OFR2 run on PtZn3 [Pmmn], (100) surface, 4.4 Å film finished: work function = 4.40 eV
GGA-PBEsol run on Au6Ag5In, (001) film, about 12 Å thick ({110} on the underlying tetragonal axes) finished: work function = 4.69 eV
GGA-PBEsol run on Ni₃Ta(0001) slab [P6₃/mmc], 8.5 Å slab finished: work function = 5.00 eV
BLYP run on Cu₂NiBa(112̄0) slab [R3̄m], 8.3 Å slab finished: work function = 1.75 eV